Calculated properties

HSE06 ΔSCF on r2SCAN geometries run on InGaZnO₄ in the amorphous state, Ga atom (with a share of the trapped electrons; neighbours O at 1.85, 1.88 and 1.89 Å; nearest metal Zn at 2.48 Å; 1.71 Å from the defect) at an O vacancy (charge 0; the missing O was bonded to 1 Ga and 2 Zn; nearest metals Zn at 1.6 Å, Ga at 1.7 Å, Zn at 1.8 Å, Zn at 2.7 Å and Zn at 3.3 Å) (remark: not checked against measurements; a learned potential made the glass) finished: core-level Ga 2p binding-energy shift (relative to its element's mean in the defect-free film) = -0.44 eV
HSE06-D3(BJ)//r2SCAN+rVV10 run on amorphous SiO2 with 4.1 OH per nm², reaction Ru(tmm)(CO)3 → Ru(tmm)(CO)2* + CO (Ru(tmm)(CO)3 = tricarbonyl(trimethylenemethane)ruthenium) at a full inhibitor layer of 2,2,6,6-tetramethyl-3,5-heptanedione (enol) (bound by Hthd + OH* → C11H19O2* + H2O; 1.4 per nm²), 1.45 nm² cell (remark: not checked against measurements; an unconfirmed saddle; one patch of a glass that a learned potential made; the reference layer relaxed to a lower form; the slab has a lower form) finished: transition-state energy (relative to the separated reactants) = 1.75 eV, activation barrier (from the adsorbed state) = 2.31 eV, shift of the transition-state energy by the inhibitor (inhibited less uninhibited surface, each at its best site) = 0.81 eV